Simulation summary

Bi3ScO6 (R-3), gap: G0W0 by G0W0 from r2SCAN => calculated minimum direct G0W0 band gap without excitonic effects 3.88 eV
PbB2Se4 (I422) by derived from G0W0 from r2SCAN => calculated minimum direct G0W0 band gap without excitonic effects 3.04 eV
GaOF (P41212) by derived from G0W0 from r2SCAN => calculated minimum direct G0W0 band gap without excitonic effects 5.95 eV